Within MS0, CdPbTeO6 in P312 is found to have an average electron effective mass of 0.20 m_e.
NaRb2TlBr6 in #148 was studied in r²SCAN+rVV10, where its average electron effective mass equals 0.51 m_e.
SrCa2NAs in P4/mmm was studied in DFT (PBEsol) (remark: doubtful: the gap is so narrow that the bands may be inverted), where its average electron effective mass equals 0.11 m_e.
Ge2BiInSe5 in #8 was studied in TASK, where its average electron effective mass equals 0.62 m_e.
Zr2SnS5Se in P3m1 was studied in r²SCAN+D3(BJ), where its average electron effective mass equals 0.55 m_e.
Within DFT (r2SCAN), Be2CuInTe4 in I-42m is found to have an average electron effective mass of 0.34 m_e.
KRbLiVTe4 in #82 was studied in DFT (r2SCAN), where its average electron effective mass equals 1.32 m_e.
Within revTPSS, TlSeS in #14 is found to have an average electron effective mass of 0.70 m_e.
N4IBr3Cl4 in P-1 was studied in HSE06+D3(BJ), where its average electron effective mass equals 1.95 m_e.
MnHgCl2 in C2/m was studied in DFT (PBEsol) (remark: doubtful), where its average electron effective mass equals 2.04 m_e.
Within DFT (r2SCAN), BeCu2Cl4 in #121 is found to have an average electron effective mass of 0.38 m_e.
Within DFT (PBEsol), SnCd2Zn3Te6 in #156 is found to have an average electron effective mass of 0.70 m_e.